First-principles data

formula; method; log10 of the dark current [A/cm²]
Te in 1.9 µm of silicon, doped to 1e16 cm⁻³; drift-diffusion with capture rates from HSE06-corrected PBE levels and PBE couplings; -19.2